Simulation summary

At the VASP (PBEsol, Makov-Payne) level, defect complex of a threefold-coordinated vacancy and an adjacent tin impurity in HfO2 at Δμ(O) = −3 eV shows a trap depth of the first electron of 1.80 eV, a relaxation energy for the first trapped electron of 1.35 eV, a vertical trap depth of the first electron of 3.15 eV and a binding energy E_bind of 0.393 eV.